amorphous Ga-Zn oxide (Ga:Zn = 2:1), O atom (bonded to 1 Ga and 2 Zn at 1.86 to 2.00 Å), defect-free, quenched sample 3
functional: HSE06 on r²SCAN geometries
remark: such values missed their lab check; a learned potential made the glass
oxygen-17 quadrupolar coupling C_Q: 4.47 MHz

amorphous Ga-Zn-O with Ga:Zn = 1:1, O atom (bonded to 2 Ga and 2 Zn at 1.85 to 2.09 Å), defect-free, melt-quenched sample 4
functional: HSE06 on r²SCAN geometries
remark: such values missed their lab check; a learned potential made the glass
oxygen-17 quadrupolar coupling C_Q: -3.20 MHz

amorphous In-Ga-Zn oxide (In:Ga:Zn = 3:1:1), O atom (bonded to 4 In at 2.12 to 2.31 Å), defect-free, quenched sample 7
functional: r2SCAN
remark: such values missed their lab check; a learned potential made the glass
oxygen-17 quadrupolar coupling C_Q: 3.11 MHz
asymmetry parameter of the nuclear quadrupole interaction: 0.49

a-InGaZnO4 (low density, 5.24 g/cc), O atom (bonded to 1 In, 1 Ga and 2 Zn; 3.83 Å from the defect) at interstitial H (charge +1; as a hydroxyl; nearest metals Zn at 2.5 Å, In at 2.7 Å, Zn at 3.0 Å, Zn at 3.1 Å and Ga at 3.4 Å)
functional: HSE06 on r²SCAN geometries
remark: such values missed their lab check; a learned potential made the glass; includes a lasting rearrangement of the glass
oxygen-17 quadrupolar coupling C_Q: -1.25 MHz

amorphous indium gallium zinc oxide with an atomic ratio of In:Ga:Zn = 2:1:3, O atom (bonded to 2 In, 1 Ga and 1 Zn at 1.85 to 2.52 Å), defect-free, melt-quenched sample 3
functional: HSE06 on r²SCAN geometries
remark: such values missed their lab check; a learned potential made the glass
oxygen-17 quadrupolar coupling C_Q: -3.84 MHz

amorphous In-Ga-Zn oxide (In:Ga:Zn = 1:3:6), O atom (bonded to 4 Zn at 1.94 to 2.02 Å), defect-free, quenched sample 7
functional: HSE06 on r²SCAN geometries
remark: such values missed their lab check; a learned potential made the glass
oxygen-17 quadrupolar coupling C_Q: 2.38 MHz

amorphous indium gallium zinc oxide with an atomic ratio of In:Ga:Zn = 1:4:1, O atom (bonded to 2 Ga and 1 Zn; 3.02 Å from the defect) at an O vacancy holding one H (charge -1; as H on metal; the missing O was bonded to 3 Ga and 1 Zn; nearest metals Ga at 1.5 Å, Ga at 1.8 Å, Zn at 2.2 Å, Ga at 2.4 Å and Zn at 3.4 Å)
functional: LAK on r²SCAN geometries
remark: such values missed their lab check; a learned potential made the glass; it may ionize in a larger cell; metals trap two of the electrons, and in HSE06 such forms are almost never as stable as charge +1
oxygen-17 quadrupolar coupling C_Q: 6.37 MHz

amorphous indium gallium zinc oxide with an atomic ratio of In:Ga:Zn = 5:1:3, O atom (bonded to 2 In, 1 Ga and 1 Zn; 2.54 Å from the defect) at an O vacancy (charge +2; the missing O was bonded to 2 In and 2 Zn; nearest metals In at 2.3 Å, In at 2.5 Å, Zn at 2.5 Å, Zn at 2.7 Å and Zn at 2.8 Å)
functional: LAK on r²SCAN geometries
remark: such values missed their lab check; a learned potential made the glass; includes a lasting rearrangement of the glass
oxygen-17 quadrupolar coupling C_Q: 1.13 MHz

amorphous indium gallium zinc oxide with an atomic ratio of In:Ga:Zn = 1:2:1, O atom (bonded to 1 In, 1 Ga and 1 Zn; 3.09 Å from the defect) at an O vacancy with one H 2.4 Å away (charge -1; as H on metal; the missing O was bonded to 3 Ga; the metals nearest to the vacant site are Ga at 1.4 Å, Zn at 2.0 Å, Ga at 2.3 Å, Zn at 3.0 Å and Ga at 3.2 Å)
functional: r2SCAN
remark: such values missed their lab check; a learned potential made the glass; metals trap two of the electrons, and in HSE06 such forms are almost never as stable as charge +1
oxygen-17 quadrupolar coupling C_Q: 4.47 MHz
asymmetry parameter of the nuclear quadrupole interaction: 0.71

amorphous In-Ga-Zn oxide (In:Ga:Zn = 5:1:6), O atom (of a hydroxyl; neighbours Zn at 2.04 Å (which has 4 O), Ga at 2.15 Å (5 O), In at 2.31 Å (5 O); H at 0.967 Å; 0.97 Å from the defect) at interstitial H (charge -1; as a hydroxyl; nearest metals Zn at 2.5 Å, Zn at 2.6 Å, Ga at 2.7 Å, In at 2.7 Å and In at 2.8 Å)
functional: HSE06 on r²SCAN geometries
remark: such values missed their lab check; a learned potential made the glass; it may ionize in a larger cell; metals trap two of the electrons, and in HSE06 such forms are almost never as stable as charge +1; includes a lasting rearrangement of the glass
oxygen-17 quadrupolar coupling C_Q: -6.59 MHz
asymmetry parameter of the nuclear quadrupole interaction: 0.43

amorphous In-Ga oxide (In:Ga = 1:2), O atom (bonded to 3 In and 1 Ga; 3.62 Å from the defect) at an O vacancy (charge +2; the missing O was bonded to 2 Ga; nearest metals Ga at 1.9 Å, Ga at 2.7 Å, Ga at 2.8 Å, In at 2.8 Å and Ga at 3.1 Å)
functional: r2SCAN
remark: such values missed their lab check; a learned potential made the glass; the sign means little, as η is near 1
oxygen-17 quadrupolar coupling C_Q: -2.17 MHz
asymmetry parameter of the nuclear quadrupole interaction: 0.96

amorphous Ga2O3, O atom (bonded to 3 Ga; 3.89 Å from the defect) at interstitial H (charge -1; as a hydroxyl; nearest metals Ga at 2.4 Å, Ga at 2.5 Å, Ga at 2.7 Å, Ga at 3.3 Å and Ga at 3.3 Å)
functional: LAK on r²SCAN geometries
remark: such values missed their lab check; a learned potential made the glass; metals trap two of the electrons; includes a lasting rearrangement of the glass
oxygen-17 quadrupolar coupling C_Q: 6.16 MHz